Calculated properties

Calculations on one impact of a neutral 5 eV F atom on bare W(110) slab (projectile launched perpendicular to the surface, aimed to miss top-layer tungsten by 0.87 Å and tungsten 2.1 Å deep by 0.84 Å, 0 K substrate, depths taken from the highest host atom, negative above it) with r²SCAN molecular dynamics (remark: one trajectory, not a mean) yield a projectile depth at 1.1 fs of -3.01 Å, a projectile depth at 8.3 fs of -2.38 Å, a projectile depth at 15 fs of -1.74 Å, a projectile depth at 22.4 fs of -1.16 Å, a projectile depth at 23.7 fs of -1.12 Å and a projectile depth at 32 fs of -1.26 Å.

Calculations on the Ruddlesden-Popper form of Ba5Hf4O13 (fully relaxed, space group I4/mmm, axes of the ideal Ruddlesden-Popper cell with a ≤ b) with PBEsol (remark: its symmetry isn't settled) yield an a-axis lattice constant of 4.158 Å, a unit cell parameter b of 4.158 Å, a lattice parameter c of 38.257 Å and a cell volume per formula unit of 330.72 Å^3.

Calculations on the band of the rock of CH3 bonded to N (the 4th highest in wavenumber of 4 such; 3 modes per cell) at the reacting site after the step Hf-O-H* + SiH(NMe2)3 → Hf-O-SiH(NMe2)2* + HNMe2 (earlier: HfCl4 binds at O-H and loses Cl as HCl, then H2O replaces the grafted group's Cl with OH, releasing HCl (three times)) on alpha-cristobalite SiO2 (101) surface carrying 4.9 × 10¹⁴ single silanols/cm² (A_cell = 1.6 nm²) with r²SCAN+rVV10 (remark: not checked against measurements; the product may have lower forms) yield an IR intensity per cell from the dynamic dipole normal to the surface of 2.0 km/mol.

Calculations on the etch step *InF2 + F2(g) → *InF2-F + F (on 1 As and 1 In) (F2 splitting its F-F bond; once the site has reacted with 2 F2) on InAs (110) surface, no adsorbates (A = 1.57 nm² per surface cell) with r²SCAN+rVV10 (remark: not checked against measurements; a lower path may exist; no saddle was found; the barrier from the intact adsorbed state is unknown) yield an activation barrier from the start of the path of 0.00 eV.

Calculations on an O atom (bonded to 2 Ga and 1 Zn; 3.72 Å from the defect) at interstitial H (charge +1; as a hydroxyl; nearest metals Zn at 2.4 Å, Zn at 2.6 Å, Zn at 2.8 Å, Ga at 2.9 Å and In at 3.0 Å) in amorphous In-Ga-Zn oxide (In:Ga:Zn = 1:1:2) with HSE06 on r²SCAN geometries (remark: such values missed their lab check; a learned potential made the glass; includes a lasting rearrangement of the glass) yield a ¹⁷O quadrupolar coupling constant C_Q of 4.84 MHz.

With HSE06, we obtain for a substitutional Sn impurity at the Hf site complexed with a substitutional Al impurity at the Hf site in monoclinic hafnium dioxide (lowest-energy structure taken separately for each charge) (remark: not checked against measurements) a formation enthalpy change ΔH_f of the defect (q = -1, E_F = E_VBM) at -1.5% hydrostatic volumetric strain of -64 meV, a formation enthalpy change ΔH_f of the defect (q = -1, E_F = E_VBM) at +1.5% hydrostatic volumetric strain of 78 meV, an E_form(ε_biax = -2%) − E_form(ε_biax = 0), (001) plane, q = -1, E_F = E_V of -401 meV, an E_form(ε_biax = +2%) − E_form(ε_biax = 0), (001) plane, q = -1, E_F = E_V of 325 meV, a formation energy relative to the unstrained crystal at -1% strain under [100] uniaxial stress, charge -1, Fermi energy at the valence band edge of 8 meV and a formation energy relative to the unstrained crystal at +1% strain under [100] uniaxial stress, charge -1, Fermi energy at the valence band edge of -2 meV.

Calculations on diffusion of the pair of substitutional S and a vacancy on Si sites along the (111) twin boundary in MnP-type NiSi with PBEsol (remark: not checked against measurements; a lower path may exist) yield a migration energy barrier in the [1-10] direction of 2.62 eV, an in-plane diffusion barrier normal to [1-10] of 2.62 eV, an excess migration barrier over bulk for the easiest direction of 1.06 eV and a migration barrier in the easiest direction minus the bulk's, plus the segregation energy of -0.09 eV.

With r²SCAN molecular dynamics, we obtain for the S knock-on in WS2 (tungsten disulphide) (2H polytype (3 W neighbours), 150-atom box at 0 K on the r2SCAN+rVV10 lattice, knock-on velocity parallel to [-0.18 -0.82 1 0.12], 50° from head-on at a bonded neighbour, clearing the W atom 3.9 Å ahead by 0.8 Å, single 11.9 eV knock-on run) a PKA displacement at t = 442.15 fs of 1.64 Å.

Calculations on a substitutional Tc impurity at the Si site in beta-trisilicon tetranitride (total magnetic moment 1 μB for q = -2 and 0 μB for q = -3, metastable configuration at q = -3) with HISS (remark: one charge is never the lowest (negative U)) yield a ΔQ (-2/-3) of 3.56 amu^½ Å and a maximum atomic displacement between charge states -2 and -3 of 0.31 Å.

With G0W0@ωB97X-D3(BJ)//ωB97X-D3(BJ), we obtain for gaseous TaI (name: tantalum monoiodide) (remark: not checked against measurements; a ground state's spin is unsure) an ionisation energy of occupied level 1, counted from the highest, degenerate levels grouped of 7.2 eV, an ionisation energy of occupied level 2, counted from the highest, degenerate levels grouped of 7.3 eV, an ionisation energy of occupied level 3, counted from the highest, degenerate levels grouped of 8.3 eV, an ionisation energy of occupied level 4, counted from the highest, degenerate levels grouped of 9.8 eV, an ionisation energy of occupied level 5, counted from the highest, degenerate levels grouped of 10.1 eV and an ionisation energy of occupied level 6, counted from the highest, degenerate levels grouped of 10.8 eV.

Calculations on Zr in an interstitial position in Ta4N5 [No. 87] with RPBE on r²SCAN geometries (remark: not checked against measurements; it pushes an atom of Ta off its site) yield a solution energy of Zr relative to bulk Zr of -0.38 eV.

With HSE06-D3(BJ)//r²SCAN+rVV10 with a ωB97M-V cluster correction, we obtain for the reaction Si-H* + SiH3Me → Si-SiH2Me* + H2 (ligand exchange on a hydrogen-ended surface) on Si(100)-2×1 fully terminated by H–Si–Si–H dimers (lateral cell size 1.18 nm²) (remark: not checked against measurements; a lower path may exist; a state may be no true minimum) an activation barrier for the reverse reaction, starting from the adsorbed products of 2.64 eV.